Computed values

HSE06 gives O5PTa in P4/nmm (fixed TaSbO5 cell) a computed E_gap of 4.2 eV.

HSE06 predicts that BaCuSr in I4mm has a computed E_gap of 0.0 eV.

rev-vdW-DF2 predicts that AlCdIrTi in F-43m has a computed E_gap of 0.3 eV.

LDA gives Li2Nb2SSe3 in P3m1 (uniaxial [11-20] strain of +3%) a computed E_gap of 0.6 eV.

HSE06 predicts that Ag4Au2CaSrY4 in Imm2 has a computed E_gap of 0.0 eV.

GW (G₀W₀@PBEsol) predicts that MgCN2 (magnesium carbodiimide) in R-3m (biaxially strained by +2% in the (0001) plane) has a computed E_gap of 6.1 eV.

r²SCANh predicts that Al3In3NP5 in P3m1 (ε = +1.5% along [1-100], all other strain components zero) (remark: doubtful) has a computed E_gap of 0.3 eV.

HSE06 gives GaIn3P2Sb2 in C2 (biaxially strained by +3% in the (100) plane) a computed E_gap of 0.5 eV.